Compound & Case & Functional & Remark & Forward activation barrier from the adsorbed reactant [eV] \\
\hline
reaction Ti(N(CH3)2)3(Cp)* → Ti(N(CH3)2)3* + (Cp)* on Si-terminated C54-TiSi2(111) precovered with 7.7 CH3 per nm² & 1.82 nm² cell & RPBE//rev-vdW-DF2 & the surface itself rearranges; an adsorbed state may be short-lived; only an estimate, as no saddle converged; the reactant is unbound in this method, so this means little & 2.36 \\
Ti₅Si₃(0001), Si/Ti-terminated: cyclo[CH(SiCl)CHCHCHCH]* → cyclo[CH(Si)CHCHCHCH]* + Cl* & - & rev-vdW-DF2 & this method missed its lab check; the program warned about an electronic state & 0.02 \\